Simulation summary

## Ca2CuZn2P3 [P63/mmc], Cr on Zn's site
hybrid DFT (HSE06) results
remark: further charges may be stable
(-1/0) defect level above the top of the valence band: 0.01 eV
(-1/0) defect level below the bottom of the conduction band: 0.87 eV